crystal, space group, case, theory, remark, result
α-cristobalite SiO2(101) with a single-silanol density of 4.9 nm⁻², -, "band of the bend of OH bonded to Si (mixed with the motion of the slab's own bonds; the lower in wavenumber of 2 such; one mode per cell) at the reacting site after the step O-HfBr3* + NH3 → O-HfBr2(NH2)* + HBr (earlier: HfBr4 binds at O-H and loses Br as HBr), cell area 1.6 nm²", DFT-PBEsol, "not checked against measurements; another conformer than in r2SCAN+rVV10; the product may have lower forms; less sure, as it couples to atoms that were held; rough, from few k-points", "infrared intensity (per cell, summed over both in-plane directions) 6.1 km/mol"
InGaZnO4, "P2/m, no. 10", "silicon replacing gallium adjacent to an indium vacancy defect, cation-ordered structure, In site coordinated by 6 O, average distance 2.19 Å, total magnetic moment 2 μB for q = 0 and 1 μB for q = -1", hybrid DFT (HSE06), one charge is never the lowest (negative U); the same atoms are lower as another defect, mass-weighted displacement ΔQ between the charge states (0/-1) 2.89 amu^½ Å; largest displacement of an atom between the charge states (0/-1) 0.18 Å
"single silver adatom at an A-type step, with its square microfacet, on Al(111)", -, -, RPBE, -, energy at the step's foot relative to the terrace -0.526 eV
CH3O adsorbed on Ru(0001) precovered with 1.3 hfac per nm², -, "1.59 nm² cell, hfac: hexafluoroacetylacetonate", optB88-vdW//rev-vdW-DF2, the same calculation in rev-vdW-DF2 missed its lab check on clean surfaces, "formation energy (against CH4(g), H2O(g) and H2(g)) 0.05 eV"
charge-neutral 180° DW in monolayer NbOI2-type NbOCl2, -, "at +4% strain along the metal-oxygen chain axis with the other axis held, started within a pair of chains, two walls per 2 cells", DFT-PBEsol, "not checked against measurements; the wall may be at a saddle, and functionals differ widely", wall energy (negative if stripes are preferred) 2.23 meV/Å; peak polar displacement between the walls as a share of the uniform layer's 0.99
H-covered Ge(111) with one adatom bound to each topmost Ge, -, "etch step (*Ge)GeH2Cl → *GeH + GeHCl(g) (GeHCl leaving), 1.25 nm² surface cell", HSE06-D3(BJ)//r2SCAN+rVV10 with a CCSD(T) cluster correction, r2SCAN+rVV10 missed its lab check on desorption, reaction energy (to the separated products) 1.82 eV
initially bare a-Al2O3 with 14.4 HCl adsorbed per nm², -, 1.11 nm² surface cell, r2SCAN+rVV10, "a rebuilt layer, which a real surface needn't reach; one patch of a glass that a learned potential made", mean Bader charge (added H bonded to 1 O) 0.63 e; mean H-O bond length (added H bonded to 1 O) 0.987 Å
RhSi, Pnma, "Os on Rh's site, rich limits set by the pure elements or spontaneous vacancies, ignoring other compounds", PBEsol on r2SCAN geometries, not checked against measurements, "solution energy (Rh-rich, Os from bulk Os) 1.06 eV; solution energy (Si-rich, Os from bulk Os) -0.72 eV"
Co, "P63/mmc, no. 194", "tensile axis ∥ [2-1-13], all other σij = 0", DFT-PBEsol, past the first instability in PBEsol, strain energy (at 8.8% tensile strain) 62.3 meV/atom; strain energy (at 10% tensile strain) 77.3 meV/atom; strain energy (at 10.6% tensile strain) 85.2 meV/atom; strain energy (at 11.2% tensile strain) 92.7 meV/atom; strain energy (at 11.9% tensile strain) 100.1 meV/atom; strain energy (at 12.5% tensile strain) 107.3 meV/atom
amorphous Ga-Zn-O with Ga:Zn = 1:1, -, "Zn atom (bonded to 4 O at 1.92 to 1.99 Å), quenched structure 5, no defects", r2SCAN with semicore states, such values missed their lab check; a learned potential made the glass, quadrupole coupling C_Q of ⁶⁷Zn 21.3 MHz
bixbyite Y2O3, -, "chlorine replacing oxygen, total spin moment of 0 μB in the +1 charge state and 1 μB in the 0 charge state", HISS, such values missed their lab check, vertical photoionization energy (electron release from charge 0) 2.23 eV
reaction NiCl2* + B* → NiCl* + BCl* on the Ni(111) surface, -, -, rev-vdW-DF2, this method puts whole depositions too far uphill, reaction energy (each species adsorbed separately) -0.32 eV
GaSb, "F-43m, no. 216", "Fe_Ga substitutional defect at a 90° Shockley partial with Ga core, Burgers vector 1/6⟨112⟩, line along ⟨110⟩, glide plane (111), core structure: glide set, with the double-period reconstruction, one defect per 17.3 Å of line", DFT (r2SCAN), "this method missed its lab check in Si; includes the potential of a charged line, which depends on the cell", "binding energy to the dislocation (positive if they attract, Fermi level 0.07 eV above the valence band) 0.16 eV; binding energy to the dislocation (positive if they attract, Fermi level 0.37 eV above the valence band) 0.09 eV"
am-Ga2O3, -, "O atom (bonded to 3 Ga; 3.03 Å from the defect) at interstitial H (charge -1; as H on metal; nearest metals Ga at 1.5 Å, Ga at 2.5 Å, Ga at 2.8 Å, Ga at 3.0 Å and Ga at 3.2 Å)", DFT (r2SCAN), such values missed their lab check; a learned potential made the glass; usually not the lowest form at this charge; includes a lasting rearrangement of the glass, quadrupole coupling C_Q of ¹⁷O 6.52 MHz; field-gradient asymmetry η 0.44
Hf on Si's site near the interface of pseudomorphic Si0.75Ge0.25 on Si(001), -, "d = 2.0 Å into Si from interface 1, 4 bonded Si neighbours", DFT (r2SCAN), one site in one model; shallow levels aren't counted, stable charge across the gap of Si0.75Ge0.25 0.00 e
reaction HfH(cyclo[CCHCHCHCH])(Cp)* → Hf(cyclo[CCHCHCHCH])(Cp)* + H* on Hf/N-terminated HfN(100), -, -, harmonic transition-state theory on optB88-vdW//rev-vdW-DF2, the same calculation in rev-vdW-DF2 missed its lab check on barriers, "log10 of the forward rate constant in s⁻¹ (200 °C) 1.3; log10 of the forward rate constant in s⁻¹ (300 °C) 3.5; log10 of the forward rate constant in s⁻¹ (400 °C) 5.0; log10 of the backward rate constant in s⁻¹ (300 °C, per site at unit coverages) 7.1"
reactant complex of the gas-phase oxidative addition RhCp + SiHCl3 → RhH(SiCl3)Cp, -, triplet state, PW6B95-D3(BJ)//ωB97X-D3(BJ), not checked against measurements, enthalpy at 298 K relative to the separated reactants -70.1 kJ/mol
zinc-blende GaAs, F-43m, "interstitial Pt, net spin 1 μB at charge +1 and 0 μB at charge 0", HISS, this method missed its lab check, transition level above valence band (+1/0) 0.38 eV; transition level below conduction band (+1/0) 1.34 eV
gas-phase proton-transfer reaction Rh(CH2CHCH2)(CO)2 + CH3SH → Rh(CH3S)(CO)2 + CH3CHCH2, -, -, CCSD(T)//ωB97X-D3(BJ), "the same calculation in ωB97M-V missed its lab check on activation energies; its basis overbinds saddles with such heavy atoms, so the barrier is probably too low", "activation enthalpy at 298 K (from separated reactants, singlet path) 40.4 kJ/mol"
t-ZrO2:Sc (P42/nmc) with 12.5% Sc on the cation sublattice and 3.12% charge-compensating V_O on the O sublattice, -, "epitaxially strained to the (111) plane of the polar phase at 0% biaxial strain, in its own lowest-energy orientation, single Zr28Sc4O62 SQS", DFT (LDA), the same calculation in r2SCAN+rVV10 missed its lab check, "mean static permittivity (at fixed strain) 36.5; static permittivity normal to the film (at fixed strain, with its fourfold axis at about 55° to the film's normal) 33.9; lowest principal static permittivity (at fixed strain) 22.7; middle principal static permittivity (at fixed strain) 41.6; highest principal static permittivity (at fixed strain) 45.2"
NbB2, "P6/mmm, no. 191", "sodium diffusing by the vacancy mechanism, replacing niobium, with a niobium-site vacancy as its partner", DFT (r2SCAN), -, Bader charge of Na (at the transition state) 0.78 e; magnetic moment of Na (at the transition state) 0.01 μB; relaxation volume (at the transition state) 2.5 Å³; shortest Na-B distance (at the transition state) 2.38 Å; shortest Na-Nb distance (at the transition state) 2.56 Å
rhombohedral perovskite LaAlO3, -, titanium replacing aluminum, DD-RSH-CAM, this method missed its lab check, highest stable charge 1 e; lowest stable charge -1 e
HfZrO4, "Pc, no. 7", "lanthanum replacing hafnium adjacent to yttrium replacing zirconium, polar orthorhombic phase, Hf and Zr in alternate (001) planes, charge -1, spin 1/2, about C1 symmetry, nucleus: La with 8 O at 2.22 to 3.07 Å, part of the defect, 4.71 Å from the atom with the most spin", PBEsol on HSE06 geometries, this charge is never the stable one; the defect's images may have set the spin's place, net spin on the atom (in its Voronoi cell) 0.013 electrons
amorphous In-Ga-O with In:Ga = 2:1, -, "O atom (bonded to 1 In and 2 Ga at 1.98 to 2.05 Å), quenched structure 8, no defects", r2SCAN with semicore states, such values missed their lab check; a learned potential made the glass, quadrupole coupling C_Q of ¹⁷O 5.24 MHz
"fully H-passivated 4H-SiC(000-1) surface, with one H bonded to every outermost C atom", -, "etch step (*Si)3CH + Br(g) → (*Si)3C• + HBr(g) (Br• taking H), 0.98 nm² surface cell", HSE06-D3(BJ)//r2SCAN+rVV10 with a CCSD(T) cluster correction, not checked against measurements; on the hexagonally stacked one of this polytype's two terraces; without the halogen atom's spin-orbit coupling, reaction energy (from the separated reactants to the separated products) 0.60 eV
"Cu-substituted ZnTe (F-43m, Zn-site dopant fraction 6.25%, dopant concentration 1.1×10²¹ cm⁻³)", -, "periodic dopant array, charge state q = 0, cell fixed to the undoped r2SCAN+rVV10 lattice, no SOC", DFT (r2SCAN), the same calculation in HSE06 missed its lab check, rise of the absorption edge (undoped host with as many holes in rigid bands) 0.454 eV; optical effective mass (undoped host with as many holes in rigid bands) 0.543 m_e; unscreened plasma energy (undoped host with as many holes in rigid bands) 1.68 eV
first transition state in the aqueous oxidation of the Si-Si bond of Si(SiH3)3-SiH3 (a cluster model of silicon) by peracetic acid with HF, -, "3 further explicit waters, etchant at 1 mol/L, its parts already together, multistep oxidation; at this point: Si-O forms and H transfer", B3LYP-D4/C-PCM, -, Si-Si distance (bond to the leaving group) 2.476 Å; magnitude of the imaginary frequency 93 cm-1
F-precovered Mo(110) (10.7 F per nm²) with adsorbed HCHO, -, surface cell area 1.12 nm², rev-vdW-DF2, "the layer rearranges into a higher form than its reference, and a lower one may exist; the layer has a lower arrangement that the search missed", net Bader charge on the adsorbate -0.88 e; work function change on adsorption 0.14 eV; highest harmonic wavenumber of the adsorbate 2943 cm-1
interface model of orthorhombic Hf0.5Zr0.5O2(100) on a-SiO2, -, Zr atom (bonded to 6 O at 2.04 to 2.43 Å and 1 Zr at 3.28 Å; 2.0 Å from the defect's centre; 4.2 Å into the orthorhombic Hf0.5Zr0.5O2 from the interface) at an O vacancy (charge -2; 5.9 Å into the orthorhombic Hf0.5Zr0.5O2 from the interface) in a stack, r2SCAN ΔSCF on HSE06 geometries, atoms' shifts narrowly missed their lab check; one small model of the interface; the alloy is an ordered stand-in, core-level Zr 3d binding-energy shift (relative to the same atom without the defect) -2.33 eV
bare AlN(10-10), -, "C atom (bonded to 3 H and C; C-C 1.52 Å) of intact adsorbed SiH3(NiPr2), coverage 1.08 per nm²", HSE06 ΔSCF on r2SCAN+rVV10 geometries, "not checked against measurements; at best metastable, as a reacted form is lower", core-level C 1s binding-energy shift (relative to C bonded to 3 H and C in gaseous SiH3(NiPr2)) -0.21 eV
CuAl2, "I4/mcm, no. 140", "C16 structure, uniaxial tension along [001], all other stress components relaxed", DFT-PBEsol, the structure may change to another form before the highest stress, true tensile stress (at 12.5% tensile strain) 7.74 GPa
amorphous Ga-Zn-O with Ga:Zn = 5:1, -, "Zn atom (bonded to 5 O; 3.86 Å from the defect) at an O vacancy holding one H (charge +1; as H on metal; the missing O was bonded to 3 Ga; nearest metals Ga at 1.7 Å, Ga at 2.7 Å, Ga at 2.8 Å, Ga at 3.1 Å and Ga at 3.4 Å)", DFT (r2SCAN), such values missed their lab check; a learned potential made the glass, quadrupole coupling C_Q of ⁶⁷Zn -11.0 MHz; field-gradient asymmetry η 0.56